Calculated properties

crystal & space group & theory & remark & result \\
\hline
Bi$_{5}$Ti$_{2}$O$_{12}$ & C2/m & HSE06 & - & calculated E$_{g}$^dir 1.06 eV \\
La6ZnGa & I4/mmm & r2SCAN & metallic, and in good metals electrons carry most of the heat & B/G 1.66; speed of longitudinal sound waves 3.18 km/s; S-wave velocity V$_{S}$ 1.83 km/s; v$_{m}$ 2.04 km/s; Debye characteristic temperature 190 K; minimum phonon thermal conductivity 0.37 W/(m·K) \\
Rb$_{2}$TaBr$_{4}$F$_{2}$ & C2/m & r²SCAN+rVV10 & - & Ta NQCC (absolute value) 1916 MHz; max. NQR freq. (Ta) 410 MHz; fluorine electric field gradient (V$_{zz}$) 1.94 ×10²¹ V/m²; asymmetry parameter η of the F EFG tensor 0.23 \\
BaCa$_{2}$WN$_{4}$ & Pmn2$_{1}$ & r²SCAN shifted to the HSE06 gap & - & n$_{a}$(589 nm) 2.35; refractive index at 589 nm for light polarized along b 2.36; refractive index n$_{c}$ at 589 nm 2.33 \\
SrYNi2Ge4 & Amm2 & r2SCAN & - & E$_{f}$ -0.64 eV/atom \\
Zr$_{6}$As$_{2}$S & C2/m & r2SCAN & - & Bader volume averaged over Zr sites 18.5 Å3; Bader volume averaged over As sites 24.8 Å3; Bader volume averaged over S sites 20.3 Å3 \\
Ta3Nb4In & P4/mmm & r2SCAN & - & niobium electric field gradient (V$_{zz}$) 3.09 ×10²¹ V/m²; asymmetry parameter η of the Nb EFG tensor 0.50; Nb NQCC (absolute value) 23.9 MHz; max. NQR freq. (Nb) 3.90 MHz; indium electric field gradient (V$_{zz}$) 0.60 ×10²¹ V/m²; asymmetry parameter η of the In EFG tensor 0.00 \\
MoFeNi$_{6}$ & P4/mmm & r2SCAN & - & normalized volume derivative of the magnetic moment, (V/M)(dM/dV) 0.72; bulk modulus (K) 228 GPa \\